First-principles data

r2SCAN+D3(BJ)+SOC predicts that the point defect Hf_Au in β-AuTi3 (1 out of 8) has a substitution energy of 2.9 eV.